DFT results

TPSS run on orthorhombic GeO2 (Pbca), with the lattice vectors of TiO2 finished: optical transition energy (median) = 8.322 eV
PBEsol run on monoclinic K2PbSnGeSe4 (Cm) finished: optical transition energy (median) = 3.396 eV
LAK run on rhombohedral NaAgC2N2 (R-3m) finished: optical transition energy (median) = 7.953 eV
HSE06+BSE run on rhombohedral AgBiSe2, at 1.5 GPa finished: optical transition energy (median) = 2.691 eV
PBEsol run on orthorhombic CsPbI3 (Cmcm) finished: optical transition energy (median) = 4.498 eV
PBEsol run on rhombohedral BaHfS3 (R-3) finished: optical transition energy (median) = 5.273 eV
HLE17 run on monoclinic Ca2HgO2I2 (C2/m) finished: optical transition energy (median) = 6.898 eV
r²SCAN run on Li2BaSiO4 (I-42m), -1% biaxial strain in the (100) plane finished: optical transition energy (median) = 11.62 eV, E_strain = 1.384 meV per atom, mean in-plane normal stress in the tension-positive convention = -1.542 GPa
PBEsol run on Na2HF (P4/mmm) finished: optical transition energy (median) = 7.206 eV
HSE06+BSE run on Mg2Ga2O5 (P63/mmc), on the lattice of Mg2In2O5 finished: optical transition energy (median) = 6.351 eV
r²SCAN run on Ge2TeS3 (C2), +0.5% uniaxial strain along [010] finished: optical transition energy (median) = 5.213 eV, E_strain = 0.014 meV per atom, tension-positive uniaxial stress = 0.129 GPa
DD-RSH-CAM run on α-CO, -1.2% uniaxial strain parallel to [001] finished: optical transition energy (median) = 18.95 eV
r²SCAN run on tetragonal Cu2BiScSe4 (I-42m) finished: optical transition energy (median) = 3.128 eV
EV93 run on Ca3CdS4 (Pmmm) finished: optical transition energy (median) = 6.276 eV
r²SCAN run on Cu2ZnSiTe4 (P1) finished: optical transition energy (median) = 3.619 eV, total-energy difference E − E(ordered I-42m) = 4.860 meV per atom
G0W0+BSE run on orthorhombic POCl3 (Pmn21), at 3 GPa finished: optical transition energy (median) = 12.84 eV